Calculated properties

| formula | symmetry | method | remark | formation enthalpy [eV atom⁻¹] |
|---|---|---|---|---|
| trigonal ScTiSnN | #164 | r2SCAN+SOC | - | -1.29 |
| Zr3S4Se2 | P3m1 | LAK | doubtful: it includes the strain energy of another functional's geometry | -1.71 |
| cubic perovskite BaNbO₃ | #221 | SevenNet-0 (machine-learned potential) | - | -2.81 |
| tetragonal CrGe₂ | #139 | SevenNet-0 (machine-learned potential) | - | 0.10 |
| tetragonal ordered ZrTiAs₀.₅Sb₀.₅ | #107 | r²SCAN | - | -0.90 |
| VFeRhPt | Pmmm | r2SCAN+rVV10 | doubtful: it includes the strain energy of another functional's geometry | -0.48 |
| tetragonal ordered YSc₀.₅In₀.₅N₂ | #123 | optB86b-vdW | - | -1.42 |
| cubic Au₃TlTiS₄ | #215 | r²SCAN | - | -0.51 |
| tetragonal MgMo₂Pt₃ | #123 | optB88-vdW | doubtful: it includes the strain energy of another functional's geometry | -0.46 |
| Mo2RhPt | Pmmm | GGA-PBEsol | - | -0.27 |
| orthorhombic ordered Mn₂Ga₀.₅Al₀.₅ | #65 | r²SCAN | doubtful: a missing or small moment may come from starting with too little spin, or none | 0.09 |
| tetragonal AgCuIn₂Se₄ | #121 | r²SCAN | - | -0.54 |